With r2SCAN, we obtain for La2SeO5 [Aem2] (at 8 GPa) a cell length a of 10.80 Å, a lattice parameter b of 16.13 Å, a unit-cell edge length c of 5.572 Å, a density ρ of 5.977 g/cc, a mean nearest-neighbour (NN) spacing of 1.963 Å and a smallest first-neighbour distance of oxygen of 1.679 Å.